Calculated properties

compound	symmetry	method	result
PdNi2	P-3m1	EAM (force field)	shear modulus (Hill average) 53.37 GPa; Young's modulus (Hill average) 142.6 GPa; elastic constant C11 233.1 GPa; elastic constant C12 108.4 GPa; elastic constant C13 92.14 GPa; elastic constant C33 248.5 GPa
cubic K3Bi	-	DFT-PBEsol	shear modulus (Hill average) 6.78 GPa; Young's modulus (Hill average) 17.31 GPa; elastic constant C11 15.82 GPa; elastic constant C12 11.46 GPa; elastic constant C44 13.79 GPa
Y2GeHfO7	Cm	MACE-MPA-0 (machine-learned potential)	shear modulus (Hill average) 35.90 GPa; Young's modulus (Hill average) 97.15 GPa; Poisson's ratio (Hill average) 0.353; longitudinal speed of sound in a polycrystal 5.482 km/s; transverse speed of sound in a polycrystal 2.614 km/s; elastic Debye temperature 350.8 K
RbLiS	P63/mmc	DFT-PBE	shear modulus (Hill average) 17.95 GPa; Young's modulus (Hill average) 43.63 GPa; elastic constant C11 55.54 GPa; elastic constant C12 14.82 GPa; elastic constant C13 12.06 GPa
Sc6InN7	R-3m	PET-OMat-S (machine-learned potential)	shear modulus (Hill average) 131.3 GPa; Young's modulus (Hill average) 320.5 GPa; elastic constant C11 386.8 GPa; elastic constant C12 100.7 GPa; elastic constant C13 90.49 GPa; elastic constant C33 385.4 GPa
BaCa7Zn4S12	Pm	PET-OMat-S (machine-learned potential)	shear modulus (Hill average) 24.51 GPa; Young's modulus (Hill average) 62.95 GPa
MgGeN2	R-3m	PET-OMat-S (machine-learned potential)	shear modulus (Hill average) 139.9 GPa; Young's modulus (Hill average) 336.6 GPa; elastic constant C11 427.2 GPa; elastic constant C12 110.5 GPa; elastic constant C13 46.84 GPa; elastic constant C33 440.4 GPa
WMoS2Te2	P-6m2	MACE-MPA-0+D3(BJ) (machine-learned potential)	shear modulus (Hill average) 30.70 GPa; Young's modulus (Hill average) 74.58 GPa; elastic constant C11 145.6 GPa; elastic constant C12 26.81 GPa; elastic constant C13 7.74 GPa; elastic constant C33 59.27 GPa
InGa2AlO6	R3	MACE-MPA-0 (machine-learned potential)	shear modulus (Hill average) 84.92 GPa; Young's modulus (Hill average) 220.7 GPa; elastic constant C11 334.8 GPa; elastic constant C12 148.6 GPa; elastic constant C13 103.7 GPa; elastic constant C33 284.6 GPa
CsRbSnBr6	F-43m	PET-OMat-S (machine-learned potential)	shear modulus (Hill average) 3.77 GPa; Young's modulus (Hill average) 9.72 GPa; elastic constant C11 11.41 GPa; elastic constant C12 5.80 GPa; elastic constant C44 4.60 GPa; Poisson's ratio (Hill average) 0.289
MgZn2N2	P-3m1	DFT-PBE	shear modulus (Hill average) 55.15 GPa; Young's modulus (Hill average) 144.4 GPa; elastic constant C11 241.2 GPa; elastic constant C12 96.80 GPa; elastic constant C13 80.42 GPa
wurtzite CdO	-	DFT-PBEsol	shear modulus (Hill average) 16.00 GPa; Young's modulus (Hill average) 45.66 GPa; elastic constant C11 138.9 GPa; elastic constant C12 107.1 GPa; elastic constant C13 92.61 GPa; elastic constant C33 103.5 GPa
Sn2GeSe6	P-31m	MACE-MPA-0+D3(BJ) (machine-learned potential)	shear modulus (Hill average) 14.93 GPa; Young's modulus (Hill average) 37.68 GPa; elastic constant C11 94.78 GPa; elastic constant C12 33.54 GPa; elastic constant C13 10.63 GPa; elastic constant C33 18.32 GPa
Al2Ge4O11	P-1	MACE-MPA-0+D3(BJ) (machine-learned potential)	shear modulus (Hill average) 29.37 GPa; Young's modulus (Hill average) 72.89 GPa; Poisson's ratio (Hill average) 0.241
Sr2MnFeO6	P4/mmm	PET-OMat-S (machine-learned potential)	shear modulus (Hill average) 83.30 GPa; Young's modulus (Hill average) 204.1 GPa; elastic constant C11 239.5 GPa; elastic constant C12 63.57 GPa; elastic constant C13 67.85 GPa; elastic constant C33 234.7 GPa
InAlPSb	P3m1	PBE+D3(BJ)	shear modulus (Hill average) 29.28 GPa; Young's modulus (Hill average) 75.13 GPa; elastic constant C11 101.0 GPa; elastic constant C12 40.75 GPa; elastic constant C13 28.32 GPa; elastic constant C33 122.8 GPa